Simulation summary

M-phase (P21/c) Hf0.5Zr0.5O2 (-111) film with 6 layers of metal ions and vacuum on both sides, Hf and Zr in alternate planes, with 2 H2O taken up on each face, doped with 2 N for O and 1 O vacancy per 44 Å² cell, dopants in the second cation layer at the face with the higher vacuum level before doping; PBEsol on r²SCAN+rVV10 geometries (remark: not checked against measurements); solution energy (taking up NH3 and giving off H2O): 2.872 eV per N
substrate-free SnO2 film (tetragonal rutile, P42/mnm) with (110) orientation and 6 layers of cations, 2×1 cell, bare, doped with 2 N for O and 1 O vacancy per 43 Å² cell, dopants in the second cation layer; r²SCAN+rVV10 (remark: not checked against measurements); solution energy (taking up NH3 and giving off H2O): 2.936 eV per N; change on doping in the vacuum-level step (face near the dopants minus far face): 0.18 eV
M-phase (P21/c) ZrO2 (111) film with 6 layers of metal ions and vacuum on both sides, bare, doped with 2 N for O and 1 O vacancy per 49 Å² cell, dopants in the outermost cation layer; r²SCAN+rVV10 (remark: not checked against measurements); solution energy (taking up NH3 and giving off H2O): 2.688 eV per N; change on doping in the vacuum-level step (face near the dopants minus far face): -0.68 eV
a free-standing (110) film of 6 cation layers cut from rutile (P42/mnm) GeO2, 2×1 cell, bare, doped with 2 N for O and 1 O vacancy per 36 Å² cell, dopants in the second cation layer; one-shot HSE06 on r²SCAN+rVV10 orbitals and geometries (remark: not checked against measurements); solution energy (taking up NH3 and giving off H2O): 2.028 eV per N